Simulation summary

A neutral Mo_Se center (next to 2 Mo and 1 Ti) in TiMo3S4Se4 (#25) (24-atom supercell) was studied in r2SCAN+rVV10, where its mean outward shift of the defect site's first shell of neighbours equals 0.015 Å and its largest shift of a host atom equals 0.126 Å.
The (100) surface of PtNiSi2 (Pmn21) (5.2 Å film) was studied in r2SCAN meta-GGA, where its work function equals 4.76 eV.